Computed values

Compound & Case & Method & Remark & Result \\
\hline
amorphous indium zinc oxide with an atomic In:Zn ratio of 1:1 & O atom (bonded to 4 Zn; 3.04 Å from the defect) at an O vacancy holding one H (charge -1; as H on metal; the missing O was bonded to 1 In and 2 Zn; nearest metals Zn at 1.7 Å, Zn at 1.9 Å, In at 2.1 Å, Zn at 3.3 Å and Zn at 3.5 Å) & r2SCAN & such values missed their lab check; a learned potential made the glass; it may ionize in a larger cell; metals trap two of the electrons, and in HSE06 such forms are almost never as stable as charge +1; the sign means little, as η is near 1 & ¹⁷O C_Q 2.03 MHz; EFG asymmetry parameter η 0.96 \\
amorphous indium zinc oxide with an atomic In:Zn ratio of 1:2 & O atom (bonded to 2 In and 2 Zn at 1.98 to 2.22 Å), defect-free, quenched sample 6 & r2SCAN with semicore states & such values missed their lab check; a learned potential made the glass; the sign means little, as η is near 1 & ¹⁷O C_Q -2.59 MHz \\
a-In–Ga–Zn–O with cation ratio In:Ga:Zn = 2:3:1 & O atom (bonded to 2 Ga and 1 Zn; 3.33 Å from the defect) at interstitial H (charge +1; as a hydroxyl; nearest metals Ga at 2.5 Å, Ga at 2.6 Å, Ga at 2.6 Å, Zn at 2.7 Å and In at 2.8 Å) & HSE06 on r2SCAN geometries & such values missed their lab check; a learned potential made the glass & ¹⁷O C_Q 6.30 MHz \\
amorphous indium gallium oxide with an atomic In:Ga ratio of 2:1 & O atom (bonded to 2 In and 2 Ga; 3.59 Å from the defect) at an O vacancy (charge +2; the missing O was bonded to 2 In and 2 Ga; nearest metals In at 2.1 Å, Ga at 2.2 Å, In at 2.2 Å, Ga at 2.5 Å and Ga at 3.7 Å) & HSE06 on r2SCAN geometries & such values missed their lab check; a learned potential made the glass & ¹⁷O C_Q 4.25 MHz \\
amorphous gallium zinc oxide with an atomic Ga:Zn ratio of 1:5 & O atom (bonded to 4 Zn; 3.17 Å from the defect) at an O vacancy (charge 0; the missing O was bonded to 4 Zn; nearest metals Zn at 1.3 Å, Zn at 1.7 Å, Zn at 1.8 Å, Zn at 2.9 Å and Zn at 3.5 Å) & LAK on r2SCAN geometries & such values missed their lab check; a learned potential made the glass & ¹⁷O C_Q -3.06 MHz \\
amorphous indium gallium oxide with an atomic In:Ga ratio of 1:5 & O atom (bonded to 1 In and 2 Ga; 3.89 Å from the defect) at an O vacancy with two H 3.9 and 4.1 Å away (charge 0; as two H on metals; the missing O was bonded to 3 Ga; the metals nearest to the vacant site are Ga at 2.1 Å, Ga at 2.1 Å, Ga at 2.8 Å, Ga at 2.9 Å and Ga at 2.9 Å) & r2SCAN & such values missed their lab check; a learned potential made the glass; includes a lasting rearrangement of the glass & ¹⁷O C_Q 6.22 MHz; EFG asymmetry parameter η 0.30 \\
amorphous indium zinc oxide with an atomic In:Zn ratio of 1:5 & O atom (bonded to 5 Zn; to 4 Zn without the defect; 3.57 Å from the defect) at interstitial H (charge -1; as a hydroxyl; nearest metals Zn at 2.0 Å, Zn at 2.3 Å, Zn at 2.5 Å, Zn at 2.5 Å and Zn at 2.8 Å) & LAK on r2SCAN geometries & such values missed their lab check; a learned potential made the glass; it may ionize in a larger cell; metals trap two of the electrons, and in HSE06 such forms are almost never as stable as charge +1 & ¹⁷O C_Q 2.63 MHz \\
amorphous indium zinc oxide with an atomic In:Zn ratio of 5:1 & O atom (neighbours Zn at 1.99 Å (which has 4 O), In at 2.09 Å (6 O), In at 2.18 Å (5 O), In at 2.41 Å (6 O); 2.6 Å from the defect) at interstitial H (charge -1; as H on metal; nearest metals In at 1.9 Å, In at 2.0 Å, In at 2.9 Å, In at 3.1 Å and In at 3.3 Å) & HSE06 on r2SCAN geometries & such values missed their lab check; a learned potential made the glass; usually not the lowest form at this charge; includes a lasting rearrangement of the glass & ¹⁷O C_Q -4.53 MHz; EFG asymmetry parameter η 0.66 \\